- baddeleyite-type hafnium oxide, strontium dopant on a hafnium site neighboring a carbon dopant on an oxygen site ($\mathrm{Sr_{Hf}}$–$\mathrm{C_{O}}$), charge -1, spin 1/2, on the O site with 3 Hf at a mean 2.08 Å, about C1 symmetry, nucleus: O with 1 C at 1.47 Å and 3 Hf at 2.19 to 2.24 Å, 1.47 Å from the atom with the most spin: r2SCAN on HSE06 geometries (remark: in a test radical the isotropic part was over 25% off the all-electron value) ¹⁷O A$_{iso}$ -20.5 MHz, ¹⁷O anisotropic hfi parameter (A∥ − a)/2 -10.6 MHz
- alpha-Al2O3 (R-3c), Mg on Al's site next to Mg on Al's site, charge 0, spin 1, about Ci symmetry, nucleus: O with 2 Al at 1.84 to 1.96 Å and 2 Mg at 2.01 to 2.25 Å, with the most spin, mean of 2 alike: r2SCAN on HSE06 geometries (remark: in a test radical the isotropic part was over 25% off the all-electron value) ¹⁷O A$_{iso}$ -37.2 MHz, ¹⁷O anisotropic hfi parameter (A∥ − a)/2 -47.7 MHz
- monoclinic ZrO2 (P21/c), Ga on Zr's site next to La on Zr's site, charge -1, spin 1/2, about C1 symmetry, nucleus: O with 1 Ga at 1.93 Å, 1 O at 2.12 Å, 1 Zr at 2.13 Å and 1 La at 2.48 Å, 2.12 Å from the atom with the most spin: PBEsol on HSE06 geometries (remark: this charge is never the stable one) ¹⁷O A$_{iso}$ -46.0 MHz, ¹⁷O anisotropic hfi parameter (A∥ − a)/2 -67.0 MHz, N↑ − N↓ in the atom's Voronoi cell 0.430 electrons